At the HSE06 level, trigonal In2GeSiO6 [P-31c, trigonal] shows a V/N of 14 Å³/atom.